DFT results

We ran DFT-PBEsol on the (0001) surface plane of Au₃Mg₂ [P3̄m1, No. 164] (16.8 Å film) and found that its mean NN distance is 2.704 Å, its film thickness (nucleus to nucleus) is 14.55 Å and its minimum interatomic distance is 2.658 Å. We ran DFT-PBEsol on the (001) surface plane of orthorhombic indium monosulfide [Pnnm, No. 58] (3.9 Å film) and found that its mean NN distance is 2.520 Å, its film thickness (nucleus to nucleus) is 2.933 Å and its minimum interatomic distance is 2.520 Å. When the (112̄0) surface plane of TaWN₂ [P3m1, No. 156] (4.6 Å film) is calculated with DFT-PBE, the mean NN distance is 2.006 Å, the film thickness (nucleus to nucleus) is 3.400 Å and the minimum interatomic distance is 1.947 Å. We ran PBE+D3(BJ) on a sheet of ZrNI (zirconium nitride iodide) [R3̄m, No. 166] (1 layer) and found that its mean NN distance is 2.459 Å, its geometric thickness (center to center of the outermost atoms) is 6.961 Å and its lattice parameter along the a axis is 3.709 Å. We ran DFT-PBE on the (010) surface plane of Sr₂CuO₃ (distrontium cuprate) [Immm, No. 71] (4.0 Å film) and found that its mean NN distance is 2.091 Å, its film thickness (nucleus to nucleus) is 2.786 Å and its minimum interatomic distance is 1.891 Å. We ran DFT-PBE on the (001) surface plane of SnS₂ (tin disulfide) [Fd3̄m, No. 227] (7.9 Å film) and found that its mean NN distance is 2.537 Å, its film thickness (nucleus to nucleus) is 5.754 Å and its minimum interatomic distance is 2.487 Å. We ran DFT-PBEsol on the (100) surface plane of Fe₂SeTe [Pmmn, No. 59] (3.9 Å film) and found that its mean NN distance is 2.381 Å, its film thickness (nucleus to nucleus) is 2.862 Å and its minimum interatomic distance is 2.310 Å. We ran DFT-PBEsol on the (112̄0) surface plane of Li₂Si [R3̄m, No. 166] (8.6 Å film) and found that its mean NN distance is 2.469 Å, its film thickness (nucleus to nucleus) is 6.393 Å and its minimum interatomic distance is 2.234 Å.